Calculated properties

1. hexagonal GaN, pair made of a B dopant on a Ga site and interstitial Ga, lowest formation energy configuration for each q: DFT (r2SCAN) (remark: not checked against measurements) lowest principal value of the elastic dipole tensor for q = +1, E<sub>F</sub> = E<sub>VBM</sub> (positive = expansive) 11.4 eV, middle of the three eigenvalues of the elastic dipole P, charge state q = +1, Fermi level pinned at the VBM, P > 0 for expansion 15.7 eV, highest principal component of the elastic dipole tensor, P<sub>max</sub> (charge state +1, Fermi level at the valence band maximum, positive for expansion of the host) 25.6 eV
2. sapphire (Al<sub>2</sub>O<sub>3</sub>), pair made of a Ca dopant on an Al site and a Cl dopant on an O site, lowest formation energy configuration for each q: hybrid DFT (HSE06) (remark: not checked against measurements) algebraically smallest eigenvalue of P<sub>ij</sub>, the elastic dipole tensor, in the 0 charge state (positive if the crystal expands) 24.7 eV, intermediate eigenvalue of the elastic dipole tensor in charge state 0 (positive for lattice expansion) 39.5 eV, P<sub>1</sub> in the 0 charge state (elastic dipole principal values ordered P<sub>1</sub> ≥ P<sub>2</sub> ≥ P<sub>3</sub>, positive for dilatation of the crystal) 44.1 eV
3. monoclinic HfO2 (P21/c), Mg on Hf's site next to Nb on Hf's site, in its lowest form at each charge: hybrid DFT (HSE06) (remark: the pair may not be bound; the supercell may bias an open shell's anisotropy; not checked against measurements) lowest principal value of the elastic dipole tensor for q = -3, E<sub>F</sub> = E<sub>VBM</sub> (positive = expansive) -0.4 eV, middle of the three eigenvalues of the elastic dipole P, charge state q = -3, Fermi level pinned at the VBM, P > 0 for expansion 0.9 eV, highest principal component of the elastic dipole tensor, P<sub>max</sub> (charge state -3, Fermi level at the valence band maximum, positive for expansion of the host) 13.3 eV